Calculated properties

## SrRh₁₂B₆ (space group R3̄m)
r2SCAN results
volume: 12.7 Å³ per atom